First-principles data

At the r²SCAN+rVV10 level, a free-standing (001) film of 10 cation layers cut from rutile (P42/mnm) TiO2 (2×2 cell, with 4 × (O replaced by 2 F) on each face per 84 Å² cell) (remark: not checked against measurements) shows a mean cation–fluorine bond length for 1-fold coordinated surface fluorine of 1.76 Å, an average Bader charge q(F) at surface sites with 1 nearest-neighbour cation of -0.60 e, an average bond length d$_{avg}$ of surface F coordinated to 2 metal atoms of 1.98 Å, an average Bader charge on surface F atoms bonded to 2 cations of -0.73 e, an average bond length d$_{avg}$ of surface O coordinated to 2 metal atoms of 1.81 Å and an average Bader charge on surface O atoms bonded to 2 cations of -1.05 e.